Computed values

tetragonal dizirconium trioxide (P4̄m2) by r²SCAN → density 6.79 g/cm³, energy above competing phases 24 meV/atom, cohesive energy 7.36 eV/atom, states at Fermi level 0.13 per eV per atom
orthorhombic copper germanium telluride (Pnma) by r²SCAN → density 5.81 g/cm³, energy above competing phases 70 meV/atom, cohesive energy 3.14 eV/atom, states at Fermi level 0.02 per eV per atom [observed: Cu2GeTe3 (phase not stated): density = 5.92 g/cm³]
tetragonal AgCd₂InS₄ (I4̄) by r2SCAN+rVV10 → density 4.85 g/cm³, energy above competing phases 8 meV/atom, cohesive energy 3.26 eV/atom
galena (lead monosulfide) (Fm3̄m) by r²SCAN → density 7.45 g/cm³, energy above competing phases -367 meV/atom, cohesive energy 3.55 eV/atom [observed: density = 7.597 g/cm³, cohesive energy = 570 kJ/mol (heats of formation)]
tetragonal Ra₃ThHg₄ (P4/mmm) by PBEsol → density 10.56 g/cm³, states at Fermi level 0.63 per eV per atom
Lu2Cu6ScIn3O12 (R-3) by r2SCAN+U → density 6.58 g/cm³, energy above competing phases 17 meV/atom
PtSnS (Pca21) by r2SCAN+rVV10 → density 9.94 g/cm³, energy above competing phases -114 meV/atom, cohesive energy 4.90 eV/atom [observed: PtSnS (orthorhombic): density = 10.06 g/cm³ (X-ray density)]
cubic Sc₁₉Zr₈N₂₆ (Fm3̄m) by r²SCAN → density 5.17 g/cm³, energy above competing phases 11 meV/atom, cohesive energy 6.76 eV/atom, states at Fermi level 0.21 per eV per atom